Computed values

YAl2BO6 (space group R32) by MACE-MPA-0 (machine-learned potential) → elastic constant C11 239.5 GPa, elastic constant C12 232.4 GPa, elastic constant C13 54.30 GPa, elastic constant C33 284.5 GPa, elastic constant C44 2.62 GPa
Pt$_{6}$HgSn (space group R$\bar{3}$m) by SevenNet-l3i5 (machine-learned potential) → elastic constant C11 228.4 GPa, elastic constant C12 164.3 GPa, elastic constant C13 125.0 GPa, elastic constant C33 277.0 GPa, elastic constant C44 11.18 GPa
fcc Fe (space group Fm$\bar{3}$m) by CHGNet 0.3.0 (machine-learned potential) (remark: not the ground state) → elastic constant C11 30.84 GPa, elastic constant C12 52.33 GPa, elastic constant C44 67.39 GPa [experiment: C11 154 GPa (γ (fcc), single crystal, 1428 K, adiabatic, approximate), C12 122 GPa (γ (fcc), single crystal, 1428 K, adiabatic, approximate), C44 77 GPa (fcc, 1428 K)]
RuWNiAl (space group F$\bar{4}$3m) by PET-OMat-S (machine-learned potential) (remark: doubtful: the cell is unstable against strain in DFT) → elastic constant C11 177.3 GPa, elastic constant C12 239.2 GPa, elastic constant C44 124.8 GPa
Ta (space group Fm-3m) by SevenNet-0 (machine-learned potential) (remark: doubtful: the cell is unstable against strain in DFT) → elastic constant C11 190.2 GPa, elastic constant C12 190.8 GPa, elastic constant C44 3.73 GPa
LiCaPb2 (space group F-43m) by MACE-MPA-0 (machine-learned potential) → elastic constant C11 26.72 GPa, elastic constant C12 38.85 GPa, elastic constant C44 8.98 GPa
LaBi (space group Fm$\bar{3}$m), on the lattice of LaSb by PET-OMAD-S (machine-learned potential) → elastic constant C11 114.3 GPa, elastic constant C12 4.39 GPa, elastic constant C44 -9.46 GPa
HfSiC$_{2}$ (space group P3m1) by PET-OMAD-S (machine-learned potential) → elastic constant C11 287.8 GPa, elastic constant C12 102.8 GPa, elastic constant C13 104.5 GPa, elastic constant C33 335.2 GPa, elastic constant C44 -4.27 GPa
Ru$_{4}$GeSi (space group P$\bar{6}$m2) by PET-OMat-S (machine-learned potential) → elastic constant C11 185.1 GPa, elastic constant C12 336.5 GPa, elastic constant C13 184.1 GPa, elastic constant C33 317.9 GPa, elastic constant C44 23.77 GPa
Pd$_{3}$Ge$_{2}$ (space group P$\bar{6}$m2) by PET-OMat-S (machine-learned potential) → elastic constant C11 157.7 GPa, elastic constant C12 151.7 GPa, elastic constant C13 104.4 GPa, elastic constant C33 171.5 GPa, elastic constant C44 -28.81 GPa
YFeTe$_{3}$ (space group Pm$\bar{3}$m) by PET-OMat-S (machine-learned potential) → elastic constant C11 48.36 GPa, elastic constant C12 44.13 GPa, elastic constant C44 -4.42 GPa
PbSiCTe (space group R3m) by rVV10 (remark: doubtful: the cell is unstable against strain in DFT) → elastic constant C11 71.89 GPa, elastic constant C12 22.31 GPa, elastic constant C13 7.97 GPa, elastic constant C33 34.43 GPa, elastic constant C44 -6.99 GPa
CdSnO2 (space group P4mm) by PBEsol (remark: doubtful: the cell is unstable against strain in DFT) → elastic constant C11 46.47 GPa, elastic constant C12 57.16 GPa, elastic constant C13 12.19 GPa, elastic constant C33 27.52 GPa, elastic constant C44 -25.24 GPa
Ag$_{2}$MgC$_{2}$O$_{6}$ (space group R$\bar{3}$) by MACE-MPA-0 (machine-learned potential) → elastic constant C11 128.3 GPa, elastic constant C12 44.07 GPa, elastic constant C13 44.30 GPa, elastic constant C33 65.63 GPa, elastic constant C44 -2.85 GPa
NiSi2 (space group Fm-3m) by GFN1-xTB (tight binding) → elastic constant C11 95.03 GPa, elastic constant C12 98.21 GPa, elastic constant C44 18.27 GPa
CoTi2Al (space group R3m) by PET-OMat-S (machine-learned potential) → elastic constant C11 168.2 GPa, elastic constant C12 71.77 GPa, elastic constant C13 74.01 GPa, elastic constant C33 215.7 GPa, elastic constant C44 38.12 GPa
Fe$_{3}$Al$_{3}$Te$_{4}$O$_{4}$ (space group R3m) by PET-OMat-S (machine-learned potential) → elastic constant C11 79.19 GPa, elastic constant C12 85.64 GPa, elastic constant C13 17.79 GPa, elastic constant C33 41.60 GPa, elastic constant C44 -2.49 GPa
NbSi$_{2}$C$_{2}$Sn (space group P3m1) by PET-OMAD-S (machine-learned potential) → elastic constant C11 154.6 GPa, elastic constant C12 158.6 GPa, elastic constant C13 85.80 GPa, elastic constant C33 384.0 GPa, elastic constant C44 -375.0 GPa
PtCu$_{2}$ (space group Fm$\bar{3}$m) by EAM (force field) → elastic constant C11 123.8 GPa, elastic constant C12 130.1 GPa, elastic constant C44 -24.07 GPa
SrCd2PAs (space group P4mm) by PET-OMAD-S (machine-learned potential) → elastic constant C11 88.45 GPa, elastic constant C12 14.92 GPa, elastic constant C13 28.88 GPa, elastic constant C33 64.57 GPa, elastic constant C44 -3.67 GPa
YPb$_{3}$ (space group Pm$\bar{3}$m) by PET-OMat-S (machine-learned potential) → elastic constant C11 44.53 GPa, elastic constant C12 47.93 GPa, elastic constant C44 12.48 GPa
NiPtAl$_{6}$ (space group P$\bar{6}$m2) by PET-OMat-S (machine-learned potential) → elastic constant C11 128.9 GPa, elastic constant C12 164.9 GPa, elastic constant C13 55.58 GPa, elastic constant C33 199.9 GPa, elastic constant C44 21.89 GPa
AgCuSe (space group P4/nmm) by PET-OMAD-S (machine-learned potential) → elastic constant C11 116.0 GPa, elastic constant C12 67.44 GPa, elastic constant C13 73.85 GPa, elastic constant C33 134.4 GPa, elastic constant C44 -13.56 GPa
Zn$_{6}$AlSn (space group R$\bar{3}$m) by PET-OMAD-S (machine-learned potential) → elastic constant C11 91.04 GPa, elastic constant C12 80.50 GPa, elastic constant C13 44.36 GPa, elastic constant C33 87.15 GPa, elastic constant C44 5.16 GPa